Calculated properties

GGA-PBEsol run on PbHg2ZnTe4 in I-4 finished: volume per atom = 35.5 A^3/atom
vdW-DF-cx run on MgNi2Al in P4/mmm finished: volume per atom = 12.8 A^3/atom
HSE run on TaCo2Al5 in I4/mmm, at 3 GPa finished: theoretical energy band gap = 0.00 eV
BEEF-vdW run on N in C2/c finished: CBM effective mass = 2.25 mₑ